Calculated properties

When a substitutional Zn impurity at the Pd site (site 4 of 4) in intermetallic RhPt₄Pd₇ (No. 164) (3.57% Zn-doped) is calculated with DFT-PBEsol, the density of states N(E) averaged over approximately EF ± 0.4 eV is 1.558 states/eV per atom.
When a substitutional Ni impurity at the Zn site in intermetallic Ti₂CoZn (No. 123) (substituted fraction x = 1/8) is calculated with DFT-PBEsol, the density of states N(E) averaged over approximately EF ± 0.4 eV is 1.066 states/eV per atom, the spin polarization P close to the Fermi level is 1.34 %, the net μ_spin per cell is 1.371 μB and the max. atomic spin moment ms is 0.512 μB.
We ran TPSS on PtCoO2 (R-3m) and found that its density of states N(E) averaged over approximately EF ± 0.4 eV is 0.239 states/eV per atom.
When a neutral Al vacancy (next to 8 Al and 5 Cu) in AgCu2Al5 (Cm) (24-atom cell) is calculated with SCAN+rVV10, the density of states N(E) averaged over approximately EF ± 0.4 eV is 0.321 states/eV per atom.
We ran MS-PBEl on a neutral Sc-on-Y antisite defect in intermetallic YSc₂Pd₄In (No. 166) (periodic cell with 32 atoms) and found that its density of states N(E) averaged over approximately EF ± 0.4 eV is 0.569 states/eV per atom.
We ran AM05 on a substitutional Sb impurity at the Sn site in strontium magnesium tin silicide (SrMg₂SnSi) (No. 107) (substituted fraction x = 1/5) and found that its density of states N(E) averaged over approximately EF ± 0.4 eV is 0.380 states/eV per atom.
When a neutral Sb vacancy in Y₂SbTe (No. 166) (periodic cell with 28 atoms) is calculated with DFT-PBEsol, the density of states N(E) averaged over approximately EF ± 0.4 eV is 0.456 states/eV per atom.
When a neutral C vacancy (site 1 of 5) in tantalum niobium carbide (TaNbC₂) (No. 2) (periodic cell with 32 atoms) is calculated with hybrid DFT (HSE06), the density of states N(E) averaged over approximately EF ± 0.4 eV is 0.296 states/eV per atom.
When a neutral Se vacancy (next to 1 Ta and 2 W) in TaW₂S₄Se₂ (No. 8) (periodic cell with 27 atoms) is calculated with HSE06+D3(BJ), the density of states N(E) averaged over approximately EF ± 0.4 eV is 0.289 states/eV per atom.
When a substitutional Pb impurity at the Ir site in hafnium zirconium iridium nitride (Hf₂ZrIrN) (No. 63) (substituted fraction x = 1/6) is calculated with DFT (r2SCAN), the density of states N(E) averaged over approximately EF ± 0.4 eV is 0.511 states/eV per atom.
When a substitutional Sn impurity at the Cr site (site 1 of 2) in tungsten molybdenum chromium nitride (WMo₂CrN₄) (No. 156) (16.7% Sn-doped) is calculated with DFT (r2SCAN) (remark: doubtful: this method may have relaxed the cell to another structure than the given one), the density of states N(E) averaged over approximately EF ± 0.4 eV is 0.311 states/eV per atom, the spin polarization P close to the Fermi level is 5.16 %, the net μ_spin per cell is 15.18 μB and the max. atomic spin moment ms is 3.035 μB.
We ran vdW-DF3-opt1 on a neutral Pd vacancy (site 4 of 4) in zirconium palladium antimonide (ZrPd₉Sb₂) (No. 123) (periodic cell with 24 atoms) and found that its density of states N(E) averaged over approximately EF ± 0.4 eV is 0.503 states/eV per atom.
We ran r2SCAN+SOC on a substitutional Ga impurity at the Zn site (site 1 of 2) in intermetallic Ag₆Zn₆Sn (No. 12) (substituted fraction x = 1/12) and found that its density of states N(E) averaged over approximately EF ± 0.4 eV is 0.237 states/eV per atom.
We ran DFT (r2SCAN) on N substituting for C in Zr6InC (R-3) (1 in 4) and found that its density of states N(E) averaged over approximately EF ± 0.4 eV is 0.883 states/eV per atom.
We ran hybrid DFT (HSE06) on a neutral Ti vacancy in TiPt2Al (P4/mmm) (under -1% of biaxial strain in the (001) plane, 48-atom cell) and found that its density of states N(E) averaged over approximately EF ± 0.4 eV is 0.385 states/eV per atom.
When the neutral N interstitial in lanthanum palladium phosphide (LaPd₄P₂) (No. 136) (periodic cell with 28 atoms) is calculated with DFT-PBEsol, the density of states N(E) averaged over approximately EF ± 0.4 eV is 0.543 states/eV per atom.
We ran hybrid DFT (HSE06) on a substitutional Bi impurity at the Nb site in niobium sulfide (NbS) (No. 164) (substituted fraction x = 1/18) and found that its density of states N(E) averaged over approximately EF ± 0.4 eV is 0.476 states/eV per atom.
We ran DFT (r2SCAN) on a neutral Sn vacancy (next to 6 Mg and 6 Sn) in intermetallic MgSn₂ (No. 155) (periodic cell with 24 atoms) (remark: doubtful) and found that its density of states N(E) averaged over approximately EF ± 0.4 eV is 0.464 states/eV per atom.
When TiSi₃TaC₅ (No. 156) is calculated with r2SCAN+SOC, the density of states N(E) averaged over approximately EF ± 0.4 eV is 0.188 states/eV per atom.
When a substitutional Ti impurity at the Ta site in intermetallic TaNb₄ (No. 87) (substituted fraction x = 1/5) is calculated with SG4, the density of states N(E) averaged over approximately EF ± 0.4 eV is 1.436 states/eV per atom.
We ran r2SCAN+rVV10 on a substitutional S impurity at the P site (site 1 of 2) in lithium uranium iron phosphide (LiUFe₄P₄) (No. 65) (25% S-doped) and found that its density of states N(E) averaged over approximately EF ± 0.4 eV is 0.677 states/eV per atom.
When Sn substituting for Al (next to 12 Ag) in Ag7Al3 (P-1) (1 in 9) is calculated with r2SCAN+SOC (remark: doubtful), the density of states N(E) averaged over approximately EF ± 0.4 eV is 0.253 states/eV per atom.
We ran DFT (r2SCAN) on a substitutional As impurity at the Sn site in intermetallic Ba₅Ga₅Sn (No. 187) (substituted fraction x = 1/4) and found that its density of states N(E) averaged over approximately EF ± 0.4 eV is 0.302 states/eV per atom.
When intermetallic Ba₂In₅Al₂Ga (No. 115) is calculated with WC, the density of states N(E) averaged over approximately EF ± 0.4 eV is 0.308 states/eV per atom.
We ran rMS-RPBEl on a substitutional Ga impurity at the Al site in intermetallic Fe₅Al₃ (No. 229) (substituted fraction x = 1/12) (remark: doubtful: the cells may be in different spin or electronic states, so their differences needn't come from the stated change) and found that its density of states N(E) averaged over approximately EF ± 0.4 eV is 0.773 states/eV per atom, its spin polarization P close to the Fermi level is -19.26 %, its net μ_spin per cell is 15.03 μB and its max. atomic spin moment ms is 2.265 μB.
When hafnium zirconium oxide (HfZr₃O) (No. 221) is calculated with SCAN, the density of states N(E) averaged over approximately EF ± 0.4 eV is 0.769 states/eV per atom.
When intermetallic Rh₃NiZn₄ (No. 123) is calculated with WC, the density of states N(E) averaged over approximately EF ± 0.4 eV is 0.642 states/eV per atom.
When lithium strontium ruthenium oxide (LiSr₃Ru₂O₉) (No. 147) is calculated with DFT-PBEsol, the density of states N(E) averaged over approximately EF ± 0.4 eV is 0.562 states/eV per atom.
When MnPt4PdAs (P4/mmm) is calculated with DFT (r2SCAN), the density of states N(E) averaged over approximately EF ± 0.4 eV is 0.372 states/eV per atom, the spin polarization P close to the Fermi level is 22.62 % and the max. atomic spin moment ms is 4.284 μB.
We ran LDA+SOC on intermetallic NbRh₃ (No. 221) and found that its density of states N(E) averaged over approximately EF ± 0.4 eV is 0.636 states/eV per atom.
When TaSi₂C₃ (No. 8) is calculated with optB88-vdW, the density of states N(E) averaged over approximately EF ± 0.4 eV is 0.272 states/eV per atom.
When a substitutional Fe impurity at the Pt site in C15 Laves phase BaPt₂ (substituted fraction x = 1/16) is calculated with DFT (r2SCAN), the density of states N(E) averaged over approximately EF ± 0.4 eV is 0.494 states/eV per atom, the spin polarization P close to the Fermi level is -19.06 %, the net μ_spin per cell is 2.777 μB and the max. atomic spin moment ms is 3.205 μB.